Calculated properties

We ran DFT-r2SCAN on Sc at the Σ9 (114)[1-10] symmetric tilt grain boundary in bcc Mo (substituting for Mo, 2.37 solute atoms per nm²) and found that its shortest Sc-Mo distance is 2.76 Å, its Bader charge of the Sc solute is 1.52 e and its expansion normal to the boundary, relative to the clean one is 0.09 Å.